optB88-vdW predicts that monoclinic InGaB2As3Sb (Cm) (remark: doubtful: it includes the strain energy of another functional's geometry) has a ΔH_f of 0.14 eV/atom.